Computed values

Within DFT-r2SCAN, an O atom (bonded to 1 In and 3 Zn; 2.71 Å from the defect) at an O vacancy holding one H (charge -1; as H on metal; the missing O was bonded to 1 In, 1 Ga and 2 Zn; nearest metals Zn at 1.8 Å, In at 2.0 Å, Ga at 2.2 Å, Zn at 2.3 Å and In at 3.4 Å) in amorphous InGaZnO4 (cooled at 270 K/ps) (remark: not checked against measurements; a learned potential made the glass; it may ionize in a larger cell; metals trap two of the electrons, and in HSE06 such forms are almost never as stable as charge +1; includes a lasting rearrangement of the glass; without the cell's charged background, about 0.2 eV higher per unit of positive charge; with the core hole its sign may differ) is found to have an initial-state O 1s binding-energy shift (relative to its element's mean in the defect-free film) of -0.08 eV and an initial-state O 1s binding-energy shift (relative to the same atom without the defect) of -0.03 eV.